Q: What does r2SCAN+rVV10 give for the (01-11) facet of Pa2SrO6 [P-3m1, No. 164]?
A: The surface energy is 1.0 J/m^2.

Q: What does DFT-r2SCAN give for Ti6Al2C [P-3m1]?
A: The shear modulus μ is 76 GPa and the Young modulus is 191 GPa.

Task: estimate the HSE06+D3 result for CsBrF6 [R-3].
Answer: computed band gap 5.4 eV

Task: estimate the DFT-HSE06 result for HfNiF6 [R-3, No. 148].
Answer: computed minimum direct energy gap 6.63 eV

Task: estimate the Boltzmann equation in PET-MAD, on a structure that the potential relaxed and DFT didn't result for ordered Sc0.5Al0.5N [Pmc2_1, No. 26] (temperature: 300).
Answer: coherence fraction κC/κL at room temperature (MLIP, BTE) 0.28 %, Γ_4ph/Γ_total of heat-carrying modes (300 K, BTE, ML potential) 3.2 %, MLIP-BTE mean free path Λ50 at 50% thermal conductivity accumulation at room temperature 79.2 nm, κL along a at room temperature (MLIP, BTE) 56.85 W/m-K, MLIP-based phonon thermal conductivity in the b direction at room temperature from Boltzmann transport theory 37.09 W/m-K and c-axis κ_lat at room temperature from Boltzmann transport with a machine-learned force field 51.97 W/m-K

Task: estimate the r2SCANh result for Al2SrSiO3N2 [P2_12_12_1, No. 19].
Answer: computed band gap 5.2 eV

Q: What does r2SCAN+rVV10 give for InZnAgTe3 [I-42d, No. 122]?
A: The bulk modulus K is 47 GPa.

Q: What does DFT-r2SCAN give for ZnCaSeS [P3m1, No. 156]?
A: The ΔEf is -1.4 eV per atom.

Q: What does DFT-r2SCAN give for the (211) facet of ordered BeSn0.5Si0.5As2 [I-4, No. 82] (remark: may be polar)?
A: The surface energy is 1.0 J/m^2.

Q: What does DFT-r2SCAN give for NiYSi2 [Cmcm, No. 63]?
A: The net magnetization is 0.0 μB per atom.

Q: What does DFT-r2SCAN give for La3ZnN [Pnma]?
A: The electrical resistivity of a square nanowire 8 nm wide at room temperature (r2SCAN, with any SOC correction) is 177.3 uOhm cm, the electron Drude lifetime τD at room temperature from r2SCAN, with spin–orbit correction if any is 12.5 fs, the ρph(77 K) from Ziman's formula (r2SCAN, with any SOC correction) is 32.66 uOhm cm, the r²SCAN intraband plasma frequency with spin-orbit coupling correction, if any is 1.56 eV, the phonon-limited TCR at room temperature (r2SCAN, including any SOC correction) is 0.350 % per K and the ρ_max/ρ_min over directions (r2SCAN, SOC-corrected where applicable) is 1.72.

Q: What does r2SCAN+rVV10 give for γ-Ca2GeO4?
A: The D_calc is 3.60 g/cm^3, the decomposition energy ΔEd (compound minus competing phases) is -27 meV/atom and the energy of cohesion is 5.67 eV per atom.
In experiments on it, the density is 3.53 g/cm³ (γ, olivine type).